Computed values

With MACE-MPA-0 (machine-learned potential), we obtain for rhombohedral CdS4TeZn4 [R3m] a formation enthalpy of -0.7 eV atom⁻¹.